Calculated properties

Cs$_{2}$IrOCl$_{5}$ (space group Cmcm) by r2SCAN+rVV10 -> first-neighbor distance r(Ir–O) 1.78 Å, first-neighbor distance r(Ir–Cl) 2.35 Å, first-neighbor distance r(Cs–Cl) 3.43 Å
Ti$_{10}$Sn$_{7}$ (space group P$\bar{3}$1m) by r²SCAN -> bulk modulus B 108 GPa
Hf$_{3}$FeB$_{7}$ (space group Cmcm) by r²SCAN -> net magnetic moment μ 0.00 μB/atom
FeVO$_{4}$·H$_{2}$O (space group P$\bar{1}$) by r2SCAN+U -> average partial charge on iron by Bader partitioning 2.02 e, average partial charge on vanadium by Bader partitioning 2.31 e, average partial charge on oxygen by Bader partitioning -1.12 e, average partial charge on hydrogen by Bader partitioning 0.64 e
Tl2VF5 (space group C2/c) by r2SCAN+U -> hole effective mass at 13° from the normal to the bc plane 13 m0, hole eff. mass (b direction) 28 m0, effective hole mass along a direction tilted 13° from the c axis 40 m0
ScAgGe (space group P-62m) by r²SCAN -> calculated E$_{gap}$ 0.00 eV
RbKLiI$_{3}$ (space group C2/m) by r2SCAN+rVV10 -> Rb 4p PDOS per atom integrated over occupied states 6.0, band center ε_4p − E$_{VBM}$ of occupied Rb states -9.70 eV, K 3p PDOS per atom integrated over occupied states 6.0, band center ε_3p − E$_{VBM}$ of occupied K states -12.63 eV, I 5p PDOS per atom integrated over occupied states 5.7, band center ε_5p − E$_{VBM}$ of occupied I states -0.92 eV
BiCrPaO$_{6}$ (space group P$\bar{3}$1c) by HSE -> calculated smallest valence-to-conduction band separation at the same k-point 1.69 eV, calculated E$_{g}$ (with SOC) 1.54 eV